DFT results

formula & symmetry & case & functional & remark & result \\
\hline
In2GaP2As & Immm & at 5 GPa & HSE & - & theoretical band gap 0.00 eV \\
RhCu$_6$Pt & P$\bar{6}$m2 & - & GGA-PBEsol & without LO-TO splitting & ω$_{max}$(Γ) 257 cm⁻¹ \\
BaZnSb$_2$ & P4/nmm & - & rev-vdW-DF2 & - & mean atomic volume 31.0 Å3/atom \\
HfPtIn$_5$ & P4/mmm & - & vdW-DF-C09 & without LO-TO splitting & ω$_{max}$(Γ) 173 cm⁻¹ \\